DFT results

compound & symmetry & system & theory & remark & result \\
\hline
ordered Ti0.5Hf0.5S0.5Se1.5 & #156 & under an applied pressure of 0.5 GPa & rVV10 & without LO-TO splitting & highest phonon wavenumber at q = 0 (without LO–TO splitting) 307 cm⁻¹ \\
Cu2Sn & #225 & - & PET-OMat-S (machine-learned potential) & - & E_form 0.23 eV per atom \\
ZrNi2Si2 & #139 & - & PET-OMAD-S (machine-learned potential) & - & bulk modulus 167 GPa \\
Co2AlGe2 & #164 & -1% isotropic strain within the (0001) plane & hybrid DFT (HSE06) & - & calculated band gap 0.00 eV \\
La2S2Se & #71 & - & DFT-PBEsol & - & low-frequency dielectric constant 13.6 \\
WRh & #123 & - & PET-OMAD-S (machine-learned potential) & - & mean atomic volume 14.4 Å³/atom \\
Hf2InN & #160 & - & revTPSS & - & E_form -1.11 eV per atom \\
ordered Hg0.75Zn0.25Te & #6 & uniaxially strained by -3.6% along [100] & r2SCAN+D3(BJ)-ATM & - & ΔE vs. the undeformed cell 8.675 meV per atom; stress along the uniaxial loading direction (positive for tension) -2.319 GPa \\
ZnBiTe & Pmn21 & on the lattice of NiBiTe & DFT (r2SCAN) & without LO-TO splitting & highest phonon wavenumber at q = 0 (without LO–TO splitting) 222 cm⁻¹ \\
Cs5H3F2 & #12 & +1.2% isotropic strain within the (001) plane & PBE0-1/3 & - & calculated band gap 5.18 eV \\
HfMoN & #129 & - & hybrid DFT (HSE06) & - & elastic constant C33 496.3 GPa; elastic constant C44 137.4 GPa; Poisson's ratio νH in the Hill approximation 0.245; vL (polycrystal) 6.402 km/s; polycrystalline transverse sound velocity 3.721 km/s; θD^el 522.2 K \\
BeLi2SnS4 & #82 & - & PET-OMat-S (machine-learned potential) & - & mean atomic volume 20.0 Å³/atom \\